First-principles data

According to DFT-r2SCAN, monoclinic CaBi₂RuO₈ [P2/m, No. 10] has a mean Bader basin volume (Ca) of 11.3 Å³, a mean Bader basin volume (Bi) of 14.1 Å³, a mean Bader basin volume (Ru) of 10.3 Å³ and a mean Bader basin volume (O) of 13.9 Å³.